Calculated properties

With r²SCAN0, we obtain for Cs2CdGe3S8 (P212121, #19) (at the r2SCAN+rVV10 geometry) a calculated band-gap energy of 4.33 eV. Experimentally, Cs2CdGe3S8 (P212121) has a band gap of 3.38 eV (orthorhombic).